First-principles data

| formula | space group | functional | result | experiment |
|---|---|---|---|---|
| zinc-blende beryllium telluride | - | r²SCAN | lattice thermal conductivity in its best direction at 300 K by the Boltzmann equation in r2SCAN 77.25 W/(m K) | - |
| LaNi$_4$Pt (221) surface | Cmmm, No. 65 | r²SCAN | work function 3.70 eV | - |
| Ta$_5$B$_6$ | Cmmm, No. 65 | the Boltzmann equation for a metal (on r2SCAN's electron-phonon coupling, with PBEsol's spin-orbit correction) | mean free path of electrons at 300 K in r2SCAN, with any correction for spin-orbit coupling 10.5 nm; phonon-limited resistivity at 300 K in r2SCAN, with any correction for spin-orbit coupling 13.79 μΩ cm; resistivity at 300 K of a square wire 8 nm wide in r2SCAN, with any correction for spin-orbit coupling 25.9 μΩ cm; Drude lifetime of the electrons at 300 K in r2SCAN, with any correction for spin-orbit coupling 14.3 fs; ratio of the highest to the lowest resistivity by direction 1.22; phonon-limited resistivity at 300 K along the best direction 12.64 μΩ cm | - |
| molybdenum borocarbide | Cmcm, No. 63 | linear response in r2SCAN | electron-phonon coupling λ in r2SCAN 0.99 | - |
| β-mercuric chromate | - | a fit to the RPA's screening (on r2SCAN's bands) | inverse range of the screening 1.29 Å⁻¹ | - |
| PbPt$_2$Te$_3$ | P$\bar{3}$m1, No. 164 | rev-vdW-DF2 | density 10.38 g/cm³; energy above competing phases -11 meV/atom; states at Fermi level 0.52 per eV per atom | - |
| magnesium orthosilicate | Fd$\bar{3}$m, No. 227 | r2SCAN+U | density 3.57 g/cm³; energy above competing phases 55 meV/atom | density 3.56 g/cm³ (ringwoodite) |
| La3SnS6 | Cmc21 | HSE06 | calculated band gap 0.00 eV | - |